Simulation summary

1. In-Ga-O in the amorphous phase (In:Ga at. ratio 1:5), In atom (bonded to 5 O and 1 H; to 5 O without the defect; 2.19 Å from the defect) at interstitial H (charge -1; as H on metal; nearest metals Ga at 1.5 Å, In at 2.2 Å, Ga at 2.7 Å, Ga at 3.1 Å and Ga at 3.2 Å): DFT-r2SCAN (remark: not checked against measurements; a learned potential made the glass; usually not the lowest form at this charge; without the cell's charged background, about 0.2 eV higher per unit of positive charge; with the core hole its sign may differ) initial-state In 1s binding energy relative to the average for indium in the defect-free film 0.10 eV, In 1s binding energy shift in the initial-state approximation, relative to the same atom without the defect -0.09 eV
2. reaction Ru(acac)2(CO)2* → Ru(acac)(CO)2* + acac* on Ru(0001) precovered with 4.4 C2H5 per nm², 1.59 nm² cell, acac: acetylacetonate: optB88-vdW//rev-vdW-DF2 (remark: the same calculation in rev-vdW-DF2 missed its lab check on clean surfaces' barriers; the layer rearranges into a higher form than its reference, and a lower one may exist; the search may have missed a lower arrangement of the layer; a lower path may have been missed) ETS − EIS, with the adsorbed reactant as initial state 1.38 eV
3. reaction Ru(Me-amd)2(CO)2* → Ru(Me-amd)(CO)2* + Me-amd* on Al-terminated RuAl(100) precovered with 1.9 Me-amd per nm², 1.61 nm² cell, Me-amd: N,N'-dimethylacetamidinate: rev-vdW-DF2 (remark: this method missed its lab check on clean surfaces' barriers; DFT didn't follow the whole path) ETS − EIS, with the adsorbed reactant as initial state 0.65 eV
4. a-InGaZnO (In:Ga:Zn = 1:1:2), O atom (bonded to 2 In, 1 Ga and 1 Zn; 2.95 Å from the defect) at an O vacancy holding one H (charge -1; as H on metal; the missing O was bonded to 1 In, 1 Ga and 2 Zn; nearest metals In at 1.7 Å, Zn at 2.1 Å, Zn at 2.2 Å, Ga at 2.6 Å and Ga at 3.5 Å): LAK on r2SCAN geometries (remark: such values missed their lab check; a learned potential made the glass; metals trap two of the electrons, and in HSE06 such forms are almost never as stable as charge +1) C_Q(¹⁷O) -3.84 MHz
5. zincite (ZnO), point defect Pt_Zn, total spin moment of 2 μB in the +2 charge state and 1 μB in the +1 charge state: HSE06 + one-dimensional multiphonon theory (remark: the spin is unsure; the carrier changes its orbital on the way; such values missed their lab check badly, and real capture can be far faster) σp(T = 300 K) for direct multiphonon capture of a hole at a defect of charge +1 2.3e-17 cm², σp(T = 150 K) for direct multiphonon capture of a hole at a defect of charge +1 3.9e-18 cm², σp(T = 450 K) for direct multiphonon capture of a hole at a defect of charge +1 4.8e-17 cm², hole capture coefficient Cp at 300 K by direct multiphonon capture, initial charge state +1 2.1e-10 cm³/s, activation energy of the hole capture cross section near 300 K for charge state +1 0.05 eV
6. fluorine interfacial diffusion at the coincidence-lattice interface of Ir(111) against Ta-terminated WC-type TaN(0001), 16:13 lattice match, 13.9° rotation, strains of 2.7% and 2.7% in TaN: RPBE (remark: the same calculation in r2SCAN missed its lab check; an idealized interface; metastable, as the host can rebuild around the defect) minimum activation energy over directions, referenced to bulk diffusion 0.65 eV, activation enthalpy of s·δ·Dgb relative to volume diffusion, lowest-energy direction -3.18 eV
7. 4H-SiC, point defect Ca_Si, 4H polytype, charge 0, spin 1, on the quasi-cubic site of Si, about Cs symmetry, nucleus: Si with 4 C at 1.85 to 1.88 Å, 1.85 Å from the atom with the most spin, mean of 2 alike: DD-PBE0 on HSE06 geometries Voronoi atomic spin population ρ 0.002 electrons
8. RhSi (space group Pnma), point defect Al_Si: DFT-r2SCAN Bader charge on Al 2.06 e, Al magnetic moment 0 Bohr magnetons, V_rel 1.7 Å^3, minimum Al-Rh distance 2.46 Å, minimum Al-Si distance 2.67 Å
9. reaction WO2Cl2* + Si* → WO2Cl* + SiCl* on Si-terminated tetragonal WSi2(112) precovered with 12.9 O per nm², 1.24 nm² of surface per periodic cell: harmonic transition-state theory on optB88-vdW//rev-vdW-DF2 (remark: the same calculation in rev-vdW-DF2 missed its lab check on clean surfaces' barriers; the surface itself rearranges; an adsorbed state may be short-lived; it may split as it lands; the layer rearranges into a higher form than its reference, and a lower one may exist; the barrier may be far too high, as the path may not begin at the reactant's lowest pose; may include a further rebuilding of the surface; only an estimate, as no saddle converged) log10 of the forward rate constant in site⁻¹ s⁻¹ at 200 °C and unit coverages -31.3, log10 of the forward rate constant in site⁻¹ s⁻¹ at 300 °C and unit coverages -23.8, log10 of the forward rate constant in site⁻¹ s⁻¹ at 400 °C and unit coverages -18.6
10. monoclinic HfO2 (space group P21/c), C on O's site next to Lu on Hf's site, in its lowest form at each charge: DD-r2SCAN (remark: the supercell may bias an open shell's anisotropy; not checked against measurements) biaxial strain coefficient of the formation energy ((001) plane, tensile strain positive) in charge state +2, Fermi energy at the valence-band maximum -139 meV/%, formation energy change per unit tensile strain under [100] uniaxial stress, q = +2, EF at the valence band maximum -2 meV/%
11. the reaction Al(iPr-amd)(CH3)2* → Al(CH3)2* + iPr-amd* on Al/Cu-terminated θ-CuAl2(101), iPr-amd: N,N'-diisopropylacetamidinate: rev-vdW-DF2 Al-N bond length in the transition state (breaking bond) 2.87 Å, TS imaginary mode frequency with a frozen slab (absolute value) 80 1/cm, Bader charge on the adsorbate in the transition state (net) -0.48 e, ZPE correction to Ea,fwd -0.01 eV
12. α-Al2O3 (space group R-3c), N_O-Ca_Al pair, charge +1, spin 1/2, about C1 symmetry, nucleus: Al with 4 O at 1.75 to 2.13 Å and 1 N at 1.88 Å, 1.88 Å from the atom with the most spin: r2SCAN on HSE06 geometries (remark: this charge is never the stable one) ²⁷Al nuclear quadrupole coupling constant (NQCC) 8.50 MHz, Voronoi atomic spin population ρ -0.002 electrons
13. orthorhombic Sb2Se3, point defect Au_Sb, at the 4c position, 6 × Se at ⟨d⟩ = 2.95 Å, Δμ = 0 for every species exchanged, relative to its elemental phase: rev-vdW-DF2 with HSE06 band edges (remark: not checked against measurements) E_form (EF at midgap) 1.22 eV, most stable charge state with the Fermi level at midgap -1 e
14. substitutional C at the O site with added H near the interface between amorphous Al2O3 and bixbyite In2O3(001), 2.5 Å away from interface 1, within the bixbyite In2O3: TASK (remark: one site in one model; a metastable level in HSE06; the same calculation in HSE06 missed its lab check) ε(0/-1) relative to the valence band maximum of bixbyite In2O3 1.73 eV
15. SiH2I2(ad) → SiHI2(ad) + H(ad) on Co/Si-terminated CoSi(100) precovered with CO at 3.4 × 10¹⁴ cm⁻², 1.17 nm² of surface per periodic cell: r2SCAN+rVV10//rev-vdW-DF2 (remark: the same calculation in rev-vdW-DF2 missed its lab check on clean surfaces' barriers; the slab's lower magnetic state isn't used) reverse barrier height, Eb,rev, from products at infinite separation on the surface 0.30 eV, transition-state energy referenced to the vapor-phase reactant -2.34 eV
16. gas-phase dissociation La(SiMe3)Cl2 → La(SiMe3)Cl + Cl: CCSD(T)//ωB97X-D3(BJ) (remark: not checked against measurements) dissociation energy at 0 K 5.49 eV
17. the gas-phase protolysis W(NH2)Br4 + NH3 → W(NH2)2Br3 + HBr: CCSD(T)//ωB97X-D3(BJ) (remark: the same calculation in ωB97M-V missed its lab check on transition metals' reaction enthalpies; strong spin-orbit coupling is left out) ΔrH(298 K) 11.4 kJ mol⁻¹
18. wurtzite CdS (P6₃mc) containing 1.2×10²¹ cm⁻³ of In on the Cd site (6.25% substitution), periodically repeated neutral impurity, at the pure host's r2SCAN+rVV10 lattice constants, SOC not included: LAK on r2SCAN geometries (remark: not checked against measurements) rigid-band Fermi level above the CBM of the pristine host at the same electron density 1.285 eV, density of states at the Fermi energy for a rigid-band model of the pristine host with equal electron density 2.3e+21 per eV per cm³
19. ZnF2 (101), reaction Zn* + 2 F* + Hhfac(g) → Zn vacancy + ZnF(hfac)(g) + HF(g) at a top Zn atom (originally bonded to 5 F), simulation cell with a 1.32 nm² cross-section parallel to the surface: r2SCAN+rVV10 (remark: this method missed its lab check on which materials etch) overall reaction energy per atom removed 3.20 eV
20. Pca21-phase Hf0.5Zr0.5O2 with calcium on 3.12% of its cation sites, 1.56% of its O sites vacant to compensate and a further 1.56% vacant without compensation, fully relaxed (zero stress), one Zr16Hf15CaO62 SQS realization, single ferroelectric domain, Voigt axes 1 ∥ long lattice vector and 3 ∥ P counted from fluorite: DFT-HSE06 (remark: not checked against measurements) piezoelectric coefficient d33 -1.0 pm/V, piezoelectric coefficient d31 -2.5 pm/V, piezoelectric coefficient d32 -1.7 pm/V, piezoelectric coefficient d15 -0.3 pm/V, piezoelectric coefficient d24 8.9 pm/V, film piezoelectric modulus d33,f under substrate clamping, along c -2.21 pm/V
21. reaction Zr(CH3O)* + H* → Zr* + CH3OH* on Al-terminated D023-ZrAl3(110): r2SCAN+rVV10//rev-vdW-DF2 (remark: this method puts whole depositions too far uphill) ΔE of reaction with adsorbates at infinite separation 1.78 eV
22. cell of 16 CaO formula units in the NaCl structure with 2 Zn substituting for Ca, one quasi-random cell, stress-free, space group Fmm2, pseudocubic axes a ≤ b ≤ c: DFT-PBEsol (remark: not checked against measurements; functionals disagree on whether it's polar; the cell is polar, so this may be a frozen ferroelectric's response; includes local shifts around the defects) ionic polarisation using formal charges 3.3 μC/cm2
23. zinc blende Si0.5Ge0.5, H_i-C_Si pair, an ordered alloy, charge 0, C3v symmetry, atom: the defect's C, with 1 H and 3 Ge as neighbours: DFT-r2SCAN single-atom spring constant k_max along the stiffest direction with all other atoms clamped 33.3 eV/Å², middle eigenvalue of the on-site force-constant matrix with all other atoms held fixed 14.3 eV/Å², on-site force constant along the softest direction (all other atoms fixed) 14.3 eV/Å²
24. polar Pca2₁ HfO2 with anion-site C at 1.56% and charge-compensating O vacancies at 1.56% of the O sites, stress-free Hf32CO62 supercell, uniform polarization switching with interchange of the polar and nonpolar layers: r2SCAN+rVV10 average relative displacement of anions and cations on polarization reversal 0.527 Å, effective charge of an anion over its travel -1.98 e